DFT results

monoclinic HfO2 in P21/c, (F(O)–S(O)) defect complex, charge 0, spin 1/2, on the O site with 3 Hf at a mean 2.08 Å and the O site with 3 Hf at a mean 2.08 Å, about C1 symmetry, nucleus: O with 4 Hf at 2.12 to 2.28 Å, 2.14 Å from the atom with the most spin by hybrid DFT (HSE06) (remark: this charge is never the stable one) => a_iso(¹⁷O) 0.03 MHz, A_dip(¹⁷O) (A∥ = A_iso + 2A_dip) -7.04 MHz, ¹⁷O nuclear quadrupole coupling e²Qq/h -0.45 MHz, quadrupole asymmetry parameter 0.87, ∫(ρ↑ − ρ↓) dV over the atom's Voronoi cell 0.082 electrons, N_p↑ − N_p↓ in the atom's PAW sphere 0.017 electrons